Compound & Symmetry & System & Functional & Remark & Defect formation enthalpy ΔHf [eV] \\
\hline
trigonal CdGa₂SiO₆ & P3̄m1 & neutral V_{Ga}, 40-atom cell, from the pure elements & hybrid DFT (HSE06) & doubtful: it includes the strain energy of another functional's geometry & 9.5 \\
rhombohedral YScCSe & R3m & neutral Sc_{Y}, 64-atom cell, from the pure elements & DFT (r2SCAN) & - & 0.1 \\
monoclinic Pb₇S₅SeTe & Cm & neutral V_{Pb} (site 4 of 7), 42-atom cell, from the pure elements & DFT (r2SCAN) & - & 2.4 \\
CuSO4 & Pnma & neutral Cu vacancy, 48-atom cell, from the pure elements & PET-OMat-S (machine-learned potential) & not the ground state & 2.7 \\